Simulation summary

- interstitially O-doped Σ17 (1 -5 5)/(-7 -1 1) asymmetric GB (61.9°) in CoSi2 (C1, fluorite), number 41 of 77 candidate sites, most stable first, ranked by a machine-learned force field, solute areal density 0.99 nm⁻²: RPBE (remark: not checked against measurements; may depend on the cell's size) segregation energy ΔE_seg from the energetically preferred site in bulk CoSi2 (negative = attractive) 0.24 eV